- LiFe3As2 (space group P4mm, no. 99): DFT (r2SCAN) energy of formation -0.23 eV per atom
- W2Mn3B5 (space group Cmcm): DFT (r2SCAN) energy of formation -0.41 eV per atom